First-principles data

C28H20N2 [P-1] / r2SCAN+rVV10 / average Bader volume of C: 10.6 Å³ / average Bader volume of H: 6.3 Å³ / average Bader volume of N: 17.8 Å³
La₃YRu₈P₈ [No. 123] / DFT (r2SCAN) / average Bader volume of La: 21.6 Å³ / average Bader volume of Y: 14.2 Å³ / average Bader volume of Ru: 16.3 Å³ / average Bader volume of P: 17.0 Å³
C₁₈H₁₆N₁₄O₂Zn [No. 2] / r2SCAN+rVV10 / average Bader volume of Zn: 9.2 Å³ / average Bader volume of C: 9.4 Å³ / average Bader volume of O: 17.0 Å³ / average Bader volume of N: 12.6 Å³ / average Bader volume of H: 4.7 Å³
Fe5Si [Cmmm] / DFT (r2SCAN) / average Bader volume of Fe: 11.2 Å³ / average Bader volume of Si: 13.2 Å³
Li₂PuCl₆ [No. 136] / r2SCAN+U / average Bader volume of Li: 3.8 Å³ / average Bader volume of Pu: 18.1 Å³ / average Bader volume of Cl: 32.0 Å³
Mo₂CuGa₅ [No. 65] / DFT (r2SCAN) / average Bader volume of Mo: 16.3 Å³ / average Bader volume of Cu: 12.8 Å³ / average Bader volume of Ga: 14.0 Å³
Ba₄Zn₃Ga₂ [No. 12] / DFT (r2SCAN) / average Bader volume of Ba: 36.1 Å³ / average Bader volume of Zn: 27.4 Å³ / average Bader volume of Ga: 26.9 Å³
La2TeF4 [R-3m] / DFT (r2SCAN) / average Bader volume of La: 18.6 Å³ / average Bader volume of Te: 39.9 Å³ / average Bader volume of F: 12.4 Å³
C₁₀H₈CuN₂O₆V₂ [No. 2] / r2SCAN+rVV10 / average Bader volume of N: 12.3 Å³ / average Bader volume of H: 5.4 Å³ / average Bader volume of Cu: 10.2 Å³ / average Bader volume of V: 7.8 Å³ / average Bader volume of C: 10.1 Å³ / average Bader volume of O: 17.1 Å³
Sc₂Pd₂Sn [No. 166] / DFT (r2SCAN) / average Bader volume of Sc: 11.6 Å³ / average Bader volume of Pd: 22.2 Å³ / average Bader volume of Sn: 24.0 Å³
Sr2CuAu3As4 [P-4m2] / DFT (r2SCAN) / average Bader volume of Sr: 18.9 Å³ / average Bader volume of Cu: 15.3 Å³ / average Bader volume of Au: 24.1 Å³ / average Bader volume of As: 22.1 Å³
KCa(CO3)F [P-6m2] / DFT (r2SCAN) / average Bader volume of K: 18.6 Å³ / average Bader volume of Ca: 11.8 Å³ / average Bader volume of C: 3.5 Å³ / average Bader volume of O: 15.3 Å³ / average Bader volume of F: 17.7 Å³
TlGdW₂O₈ [No. 15] / DFT (r2SCAN) / average Bader volume of Tl: 25.5 Å³ / average Bader volume of Gd: 14.2 Å³ / average Bader volume of W: 9.2 Å³ / average Bader volume of O: 13.1 Å³
EuIr₂Ge₂ [No. 139] / DFT (r2SCAN) / average Bader volume of Eu: 18.4 Å³ / average Bader volume of Ir: 20.7 Å³ / average Bader volume of Ge: 15.9 Å³
BaPd₂Ag₁₀ [No. 69] / DFT (r2SCAN) / average Bader volume of Ba: 24.9 Å³ / average Bader volume of Pd: 18.2 Å³ / average Bader volume of Ag: 18.9 Å³
Mg2NbRh5B2 [P4/mbm] / DFT (r2SCAN) / average Bader volume of Mg: 5.4 Å³ / average Bader volume of Nb: 12.8 Å³ / average Bader volume of Rh: 18.9 Å³ / average Bader volume of B: 7.7 Å³
MgRu₂Si₂ [No. 127] / DFT (r2SCAN) / average Bader volume of Mg: 5.5 Å³ / average Bader volume of Ru: 19.3 Å³ / average Bader volume of Si: 12.4 Å³
Y₂RhIr [No. 123] / DFT (r2SCAN) / average Bader volume of Y: 14.1 Å³ / average Bader volume of Rh: 24.4 Å³ / average Bader volume of Ir: 27.2 Å³
Ba₂PrSbO₆ [No. 148] / DFT (r2SCAN) / average Bader volume of Ba: 23.7 Å³ / average Bader volume of Pr: 16.4 Å³ / average Bader volume of Sb: 8.9 Å³ / average Bader volume of O: 14.6 Å³
KZnGaF₆ [No. 74] / DFT (r2SCAN) / average Bader volume of K: 24.2 Å³ / average Bader volume of Zn: 8.5 Å³ / average Bader volume of Ga: 6.3 Å³ / average Bader volume of F: 15.2 Å³
RbMn(PO₄)₂ [No. 2] / r2SCAN+U / average Bader volume of Rb: 26.7 Å³ / average Bader volume of Mn: 6.5 Å³ / average Bader volume of P: 2.9 Å³ / average Bader volume of O: 15.3 Å³
Nb2PtBe2 [P4/mbm] / DFT (r2SCAN) / average Bader volume of Nb: 14.7 Å³ / average Bader volume of Pt: 26.5 Å³ / average Bader volume of Be: 4.5 Å³
La3WO7 [P21/m] / r2SCAN+U / average Bader volume of La: 18.3 Å³ / average Bader volume of W: 9.7 Å³ / average Bader volume of O: 14.1 Å³
Hf₂IrIn [No. 123] / DFT (r2SCAN) / average Bader volume of Hf: 15.1 Å³ / average Bader volume of Ir: 22.4 Å³ / average Bader volume of In: 24.8 Å³